Calculated properties

[harmonic transition-state theory on RPBE//rev-vdW-DF2] the reaction AlH(CH3)2Cl* + CoCl* → AlH(CH3)Cl* + Co(CH3)Cl* on Al/Co-terminated CoAl(110) (remark: only an estimate, as no saddle converged; further bonds break past the saddle): log10 of the backward rate constant in s⁻¹ (300 °C, per site at unit coverages) = 5.3
[harmonic transition-state theory on optB88-vdW//rev-vdW-DF2] the reaction Cu(CH3CH(CH2)NC(CH3)NCH(CH3)CH3)* → Cu* + CH3CH(CH2)NC(CH3)NCH(CH3)CH3* on Al-terminated θ-CuAl2(001) (remark: the same calculation in rev-vdW-DF2 missed its lab check on barriers; the surface itself rearranges; the saddle has no imaginary mode on a rigid slab): log10 of the backward rate constant in s⁻¹ (300 °C, per site at unit coverages) = 6.0
[harmonic transition-state theory on rev-vdW-DF2] elementary step Rh(CO)₄* → Rh(CO)₃* + CO* on Rh(111) in the presence of 4.0 preadsorbed CO per nm², 1.01 nm² cell (remark: this method missed its lab check on clean surfaces' barriers): log10 of the backward rate constant in s⁻¹ (300 °C, per site at unit coverages) = 7.6
[harmonic transition-state theory on r2SCAN+rVV10//rev-vdW-DF2] reaction of adsorbed NH₃ with adsorbed I to give adsorbed NH₂ and adsorbed HI on Al-terminated γ-TiAl(110) (remark: the same calculation in rev-vdW-DF2 missed its lab check on barriers; only an estimate, as no saddle converged; the slab's lower magnetic state isn't used): log10 of the backward rate constant in s⁻¹ (300 °C, per site at unit coverages) = 7.9
[harmonic transition-state theory on optB88-vdW//rev-vdW-DF2] step SiCH₃(ad) + H(ad) → CH₄(ad) + Si(ad) on the Ni termination of δ-Ni₂Si(100) in the b < a < c cell setting (remark: the same calculation in rev-vdW-DF2 missed its lab check on barriers; the surface itself rearranges): log10 of the backward rate constant in s⁻¹ (300 °C, per site at unit coverages) = -5.1
[harmonic transition-state theory on r2SCAN+rVV10//rev-vdW-DF2] Ni(NO)* ⟶ Ni* + NO* dissociation on the Si-terminated (111) facet of NiSi₂ (remark: the same calculation in rev-vdW-DF2 missed its lab check on barriers; the surface itself rearranges; a lower minimum than the products' lies just after the saddle): log10 of the backward rate constant in s⁻¹ (300 °C, per site at unit coverages) = 7.0
[harmonic transition-state theory on r2SCAN+rVV10//rev-vdW-DF2] reaction MoCp(CO)* → Mo(CO)* + (Cp)* on Mo(110) (remark: the same calculation in rev-vdW-DF2 missed its lab check on barriers): log10 of the backward rate constant in s⁻¹ (300 °C, per site at unit coverages) = 7.1
[harmonic transition-state theory on r2SCAN+rVV10//rev-vdW-DF2] the reaction BO* → B* + O* on Al/Sc-terminated Al3Sc(111) (remark: the same calculation in rev-vdW-DF2 missed its lab check on barriers; the surface itself rearranges; an adsorbed atom has sunk below the surface; the saddle has no imaginary mode on a rigid slab): log10 of the backward rate constant in s⁻¹ (300 °C, per site at unit coverages) = -0.2
[harmonic transition-state theory on RPBE//rev-vdW-DF2] N₂H₄* → 2 NH₂* on NH-precovered Ru(0001) (9.8 NH/nm²), 1.02 nm² cell (remark: the layer rearranges into a higher form than its reference, and a lower one may exist; the barrier may be too high, as the path starts above the reactants' lowest state): log10 of the backward rate constant in s⁻¹ (300 °C, per site at unit coverages) = 0.4
[harmonic transition-state theory on RPBE//rev-vdW-DF2] reaction SiH3OC(CH3)(CHC(CH3)(O))* → acac* + SiH3* on Sc/Si-terminated ScSi(010) (axes c < a < b), acac: acetylacetonate (remark: the program warned about an electronic state; it probably has a faster way to split): log10 of the backward rate constant in s⁻¹ (300 °C, per site at unit coverages) = 3.2, log10 of the reaction probability per collision from the gas (300 °C) = 0.0
[harmonic transition-state theory on optB88-vdW//rev-vdW-DF2] H loss from SiH₃OC(CH₃)(CHC(CH₃)(O))* to give SiH₂OC(CH₃)(CHC(CH₃)(O))* + H* on RhSi(011) (MnP-type, Si-terminated, axis convention b < a < c) (remark: the same calculation in rev-vdW-DF2 missed its lab check on barriers; the saddle is mainly another motion than the bond's breaking): log10 of the backward rate constant in s⁻¹ (300 °C, per site at unit coverages) = 1.1, log10 of the reaction probability per collision from the gas (300 °C) = 0.0
[harmonic transition-state theory on RPBE//rev-vdW-DF2] elementary step SiF* + H* → HF* + Si* on tetragonal MoSi₂(112) with Si termination: log10 of the backward rate constant in s⁻¹ (300 °C, per site at unit coverages) = 5.4
[harmonic transition-state theory on optB88-vdW//rev-vdW-DF2] the reaction Si2H6* + Cl* → SiH3SiH2* + HCl* on Si-terminated TiSi(210) (axes b < c < a) (remark: the same calculation in rev-vdW-DF2 missed its lab check on barriers; the barrier may be too low, as DFT didn't follow the whole path; the barrier may be far too high, as the path may not begin at the reactant's lowest pose): log10 of the backward rate constant in s⁻¹ (300 °C, per site at unit coverages) = 3.9
[harmonic transition-state theory on r2SCAN+rVV10//rev-vdW-DF2] reaction BC* → B* + C* on Ni/Si-terminated NiSi(111) (remark: the same calculation in rev-vdW-DF2 missed its lab check on barriers; the surface itself rearranges): log10 of the backward rate constant in s⁻¹ (300 °C, per site at unit coverages) = 0.9
[harmonic transition-state theory on RPBE//rev-vdW-DF2] cyclo[CH₂CH₂CH₂CHCH](ads) → cyclo[CH₂CH₂CHCHCH](ads) + H(ads) over Al-terminated Al₃Ta (110) (remark: a lower minimum than the products' lies just after the saddle): log10 of the backward rate constant in s⁻¹ (300 °C, per site at unit coverages) = 4.1
[harmonic transition-state theory on RPBE//rev-vdW-DF2] surface reaction N(CH₃)₂(ads) + H₂O₂(ads) → HN(CH₃)₂(ads) + OOH(ads) on W(110) (remark: only an estimate, as no saddle converged; a reactant or product has no intact minimum): log10 of the backward rate constant in s⁻¹ (300 °C, per site at unit coverages) = 2.8